We ran LAK ΔSCF on r2SCAN geometries on a Hf atom (bonded to 6 O at 2.05 to 2.19 Å; 3.0 Å from the defect's centre; 2.9 Å into the amorphous HfO2 from the electrode's outer plane) at an N vacancy (in the electrode's outer plane) in a stack of amorphous HfO2 sandwiched between TiN(001) electrodes with 5.2 additional O atoms/nm² (remark: atoms' shifts narrowly missed their lab check; one small model of the interface; the stack has a lower, rebuilt form; atoms move off their sites; the oxide's binding energies are probably too high) and found that its ΔEB(Hf 4f) relative to HfF4 vapor (solid referred to the Fermi level, vapor to the vacuum level) is -8.39 eV.